1. Ca3Pd2Au in P4/mmm, (110) surface, 9.9 Å film: r²SCAN (remark: doubtful) density of states within about 0.2 eV of the Fermi level 0.309 states/eV per atom
2. CaNiCN in P4/nmm: TM density of states within about 0.2 eV of the Fermi level 0.301 states/eV per atom
3. intermetallic IrCoGa₂ (110) surface in P4/mmm, d_slab = 4.2 Å: GGA-PBEsol density of states within about 0.2 eV of the Fermi level 1.157 states/eV per atom, spin polarisation near the Fermi level -54.30 %, largest spin moment on one atom 1.220 μB
4. Ti3Pd4In2 in P-3m1, (0001) surface, 8.5 Å film: PBEsol+SOC density of states within about 0.2 eV of the Fermi level 0.864 states/eV per atom